crystal  symmetry  functional  theoretical band gap Eg [eV]
Cu2Pt  C2/m  HSE06 hybrid DFT  0.00